formula	symmetry	case	theory	spin-up minus spin-down electron count in the atom's Voronoi cell [electrons]
monoclinic hafnium oxide	P2$_{1}$/c	Sn-Nb pair (Sn$_{Hf}$–Nb$_{Hf}$), charge 0, spin 1/2, about C1 symmetry, nucleus: Hf with 7 O at 2.03 to 2.25 Å, 3.28 Å from the atom with the most spin	hybrid DFT (HSE06)	0.000
4H-SiC	P63mc	Si on C's site next to Si on C's site, 4H polytype, charge +1, spin 1/2, on the hexagonal site of C and the hexagonal site of C, about Cs symmetry, nucleus: Si with 4 Si at 2.17 to 2.22 Å, part of the defect and with the most spin, mean of 2 alike	PBEsol on HSE06 geometries	0.157